DFT results

## fluorinated α-Al2O3(0001), with 10.2 F per nm², reaction AlI* + F* + SiI4(g) → AlI2* + SiFI3(g) at a top Al atom (originally bonded to 3 F and 3 O), in a rebuilt form of the surface, 1.37 nm² cell
ωB97M-V//r2SCAN+rVV10 results
remark: not checked against measurements; a state may be metastable; the surface has many rebuilt forms, and lower ones may exist
ligand uptake energy (negative = exothermic): 0.05 eV

## (100) surface of β-ZrF4 with one ZrF4 unit added, reaction Zr* + F* + H2O(g) → Zr(OH)* + HF(g) at the added Zr atom (originally bonded to 6 F), 1.54 nm² slab cell
r2SCAN+rVV10 results
remark: not checked against measurements
ligand uptake energy (negative = exothermic): 0.22 eV

## HfF4 surface with (-111) orientation, reaction Hf(acac)* + F* + Hacac(g) → Hf(acac)2* + HF(g) at a top Hf atom (originally bonded to 6 F), 1.78 nm² slab cell
HSE06-D3(BJ)//r2SCAN+rVV10 results
remark: not checked against measurements
ligand uptake energy (negative = exothermic): -0.50 eV

## F-covered monoclinic ZrO2(-111), 18.0 F atoms/nm², reaction ZrH* + F* + H2(g) → ZrH2* + HF(g) at a top Zr atom (originally bonded to 6 F; already out on the surface, 6.4 Å from its lattice site), on a reconstructed surface, cell area 1.33 nm²
rev-vdW-DF2//r2SCAN+rVV10 results
remark: not checked against measurements; includes a rearrangement of the surface; the surface has many rebuilt forms, and lower ones may exist; the surface is metastable, as it has a lower form
ligand uptake energy (negative = exothermic): 1.72 eV

## CuCl surface with (110) orientation, reaction Cu* + CO(g) → Cu(CO)* at a top Cu atom (originally bonded to 3 Cl), 1.60 nm² slab cell
ωB97M-V//r2SCAN+rVV10 results
remark: not checked against measurements; the whole slab distorted, so it may not be the real surface
ligand uptake energy (negative = exothermic): -0.65 eV

## pristine CuO(111) surface, reaction Cu(acnac)* + Hacnac(g) → Cu(acnac)2* + H* (on O) (acnac = 4-iminopent-2-en-2-olate) at a top Cu atom (originally bonded to 3 O), 1.39 nm² slab cell
RPBE//r2SCAN+rVV10 results
remark: not checked against measurements; a state may be metastable; another spin state is close in energy; includes a change of distant moments; its electronic state is in doubt; r2SCAN+rVV10 distorts this crystal's cell
ligand uptake energy (negative = exothermic): 0.23 eV

## α-AlF3(01-12) with one extra AlF3 formula unit, reaction Al* + F* + Hacnac(g) → Al(acnac)* + HF(g) (acnac = 4-iminopent-2-en-2-olate) at the added Al atom (originally bonded to 5 F), 1.92 nm² slab cell
HSE06-D3(BJ)//r2SCAN+rVV10 results
remark: not checked against measurements; a state may be metastable
ligand uptake energy (negative = exothermic): -0.55 eV

## ZnF2(110), reaction Zn(OH)* + F* + H2O(g) → Zn(OH)2* + HF(g) at a top Zn atom (originally bonded to 5 F), 1.65 nm² cell
rev-vdW-DF2//r2SCAN+rVV10 results
remark: not checked against measurements
ligand uptake energy (negative = exothermic): 0.10 eV

## CoCl2 surface with (10-14) orientation, reaction Co* + Cl* + Hdmae(g) → Co(dmae)* + HCl(g) (dmae = 2-dimethylaminoethoxide) at a top Co atom (originally bonded to 5 Cl), 1.49 nm² slab cell
ωB97M-V//r2SCAN+rVV10 results
remark: not checked against measurements
ligand uptake energy (negative = exothermic): -0.69 eV